r²SCAN molecular dynamics run on Br-modified Al(111) (4.8 Br nm⁻² added to the bare surface), recoil ejection of AlBr from the surface, AlBr incl. shared ligands, outward surface-normal recoil of 3.276 eV (one trajectory), 7 Al-Al and 1 Br-Al surface bonds, Al 3.38 Å below the top atom, 0.83 nm² cell, 0 K finished: potential energy gain after 23.26 fs = 0.42 eV, potential energy gain after 46.64 fs = 0.89 eV, potential energy gain after 73.91 fs = 1.27 eV, potential energy gain after 101.18 fs = 1.57 eV, potential energy gain after 140.14 fs = 1.95 eV, potential energy gain after 186.89 fs = 2.23 eV
r²SCAN molecular dynamics run on hydroxylated monoclinic HfO2(001), with 7.6 bridging OH per nm², then modified (OH replaced by F: 5.7 per nm²), recoil ejection of HfF from the surface, outward-normal kick to the whole HfF group incl. shared ligands, 4 Hf-O, 1 Hf-F and 1 F-Hf bonds to the surface, Hf 1.16 Å below the highest atom, 1.06 nm² cell, 0 K, one trajectory, 16.4 eV recoil (remark: may be off, as the trajectory didn't conserve energy well) finished: potential energy gain after 13.3 fs = 1.89 eV, potential energy gain after 28.3 fs = 3.97 eV, potential energy gain after 43.3 fs = 5.91 eV, potential energy gain after 62.8 fs = 8.53 eV, potential energy gain after 85.3 fs = 10.49 eV, potential energy gain after 118.3 fs = 10.21 eV
r²SCAN molecular dynamics run on rearranged form of bare β-Ga2O3(010), then modified (O replaced by 2 Cl: 0.7 per nm²), recoil ejection of GaCl from the surface, 10.31 eV recoil along the outward surface normal applied to GaCl as a unit, bridging ligands included, 3 Ga-O and 1 Cl-Ga surface bonds, Ga 0.93 Å beneath the topmost atom, 1.37 nm² supercell, T = 0 K, single MD trajectory finished: potential energy gain after 13.49 fs = 1.51 eV, potential energy gain after 26.52 fs = 3.21 eV, potential energy gain after 42.05 fs = 4.27 eV, potential energy gain after 62.44 fs = 5.20 eV, potential energy gain after 85.98 fs = 6.08 eV, potential energy gain after 112.21 fs = 6.69 eV
r²SCAN molecular dynamics run on Si0.5Ge0.5(100)-(2×1), with one H on each dimer atom, then modified (added O: 13.1 per nm²), recoil ejection of OH from the surface, kick along the outward normal to the group OH as a whole, which has 1 O-Si bond to the surface and whose O lies 0.26 Å below the highest atom, 1.22 nm² cell at 0 K, one trajectory after a recoil of 7.268 eV finished: potential energy gain after 6.23 fs = 1.88 eV, potential energy gain after 13.83 fs = 3.84 eV, potential energy gain after 22.8 fs = 5.10 eV, potential energy gain after 34.8 fs = 5.67 eV, potential energy gain after 49.8 fs = 5.84 eV, potential energy gain after 66.3 fs = 6.15 eV
r²SCAN molecular dynamics run on Si(100)-(2×1) with Cl-saturated dimers (1 Cl on each dimer Si), one impact of a neutral 50 eV Xe atom, θ = 0°, impact point 0.1 Å from the uppermost Si atom, impact parameter 0.75 Å to an Cl at +1.9 Å and 0.10 Å to an Si at 0 Å relative to the top, T_s = 0 K, depth positive below the highest host atom, negative above (remark: one trajectory, not a mean) finished: potential energy gain after 1.3 fs = -0.02 eV, potential energy gain after 8.9 fs = 0.05 eV, potential energy gain after 16.5 fs = 0.80 eV, potential energy gain after 24.2 fs = 4.64 eV, potential energy gain after 32.7 fs = 11.40 eV, potential energy gain after 43.6 fs = 5.54 eV